DFT results

formula  space group  theory  result
Au2Bi3Sb  R-3  r2SCAN+rVV10  average volume per atom 27.1 Å^3/atom
BiIn₃Te₂  I4/mmm, #139  r²SCAN  magnetic moment per atom 0.00 μB per atom